Computed values

Within r2SCAN+rVV10, wurtzite AlN:Zr with 6.25% cation-site substitution and 2.08% of cation sites vacant for charge compensation (stress-free, one quasi-random Al44Zr3N48 cell, single domain) is found to have a clamped-ion piezoelectric constant e33 of -0.42 C m⁻², an internal-strain term of e33 of 2.51 C m⁻² and a clamped-ion elastic modulus C33 of 443 GPa.